Calculated properties

Task: estimate the DFT (r2SCAN) result for K4Si23 in Pm-3n, no. 223.
Answer: average Bader volume of K 19.0 Å^3 and average Bader volume of Si 20.4 Å^3

Q: What does DFT (r2SCAN) give for SrCo2Si2 in Cmcm, no. 63?
A: The E_form is -0.38 eV/atom.

Task: estimate the DFT (r2SCAN) result for Ir3Zn2Ga in Cmmm, no. 65.
Answer: partial DOS of Ir 5d states at EF per eV and Ir atom 0.41, partial DOS of Zn 3d states at EF per eV and Zn atom 0.023, partial DOS of Ga 4s states at EF per eV and Ga atom 0.019 and partial DOS of Ga 4p states at EF per eV and Ga atom 0.14

Task: estimate the DFT (r2SCAN) result for Sc12C5O in C2/m, no. 12.
Answer: electric field gradient (EFG) Vzz at oxygen nuclei 0.19 ×10²¹ V/m², (Vxx − Vyy)/Vzz at the O site 0.01, O quadrupolar coupling constant CQ (absolute value) 0.115 MHz and position of the highest-frequency peak in the oxygen NQR spectrum 0.035 MHz